DFT results

## beta1-NiZn (110), 7.5 Å film
LDA results
DOS near E$_{F}$ (about ±0.2 eV): 0.483 states/eV per atom

## θ-TaN in P-6m2, (11-20) surface, 5.9 Å film
PBE results
WF: 4.38 eV
lab value: TaN (phase not stated): work function 4.3 eV (film, approximate, gate metal)

## fcc Cu
PBEsol results
lattice constant a: 3.579 Å
density: 9.207 g cm⁻³
average nearest-neighbor distance: 2.531 Å
shortest interatomic distance: 2.531 Å
lab value: a = 3.62 Å (fcc, 300 K), density 8.96 g/cm³ (cubic, 298 K)

## rhombohedral graphite (C) in R$\bar{3}$m, #166, ultrathin sheet, 3 layers
LDA results
cleavage energy: 0.13 J/m²

## Zn$_{3}$S$_{2}$Se (100) in Imm2, #44, 5.8 Å film
PBE+D4 results
electron affinity (EA): 3.60 eV

## Li$_{3}$N in P6/mmm, #191, C-on-N substitution, under +1% of biaxial strain in the (0001) plane, 1 in 8
r2SCAN+D4 results
net spin magnetization integrated over the cell: 1 Bohr magnetons
largest atomic spin magnetic moment: 0.359 Bohr magnetons

## Hf2Au in I4/mmm, (001) surface, 5.8 Å film
PBEsol results
WF: 4.00 eV

## ScAlN2 in C2
PBEsol results
calculated bandgap energy: 0.85 eV